tetragonal MnV$_4$O$_8$(AsO$_4$)$_3$ (P-4); r²SCAN+rVV10; max. atomic moment: 1.31 μB; magnetisation μ$_{0M}$: 0.00 T; energy by which FM order is favored over the best competing order: -7 meV per magnetic atom
orthorhombic ZrMnSi (Pnma); DFT-r2SCAN; max. atomic moment: 3.23 μB; magnetisation μ$_{0M}$: 0.00 T; abs((N_↑ − N_↓)/(N_↑ + N_↓)) at E$_F$: 0.00 %; energy by which FM order is favored over the best competing order: -71 meV per magnetic atom